Computed values

When the (100) surface of CsRbBr2F2 (I4mm) (4.2 Å film) is calculated with r2SCAN meta-GGA, the electron affinity (EA) is 2.42 eV.
We ran DFT (PBEsol) on CaRhBi (Pnma) and found that its average volume per atom is 22.5 Å³/atom.
We ran r2SCAN meta-GGA on O on the C site in Sc5C (R-3m) (site fraction 1/4) and found that its energy of substitution is -4.99 eV.
We ran DFT (PBEsol) on O on the F site (site 3 of 3) in BaSn2F5I (Pmma) (site fraction 1/20) and found that its lattice parameter a is 9.218 Å, its lattice constant b is 4.193 Å, its lattice constant c is 9.177 Å, its mean separation between the doped site and its nearest neighbour (NN) is 1.927 Å and its ΔV/V (per-atom volumes) is 0.133 %.
When Rb2In2As2O (C2/m) is calculated with HSE06 hybrid DFT, the average electron effective mass is 0.17 mₑ.
We ran r2SCAN meta-GGA on LaNiRhSn2(1 0 0) surface (P4/nmm) (8.8 Å thin film) and found that its workfunction is 4.07 eV.
When Sb on the Ti site in ZrTi2N4 (Cmcm) (site fraction 1/12) is calculated with r²SCAN+rVV10, the DOS within ~0.4 eV of EF is 0.066 states/eV per atom.
We ran DFT (PBEsol) on Zn on the Mg site in MgRh3B (C2) (site fraction 1/6) and found that its DOS within ~0.4 eV of EF is 0.641 states/eV per atom.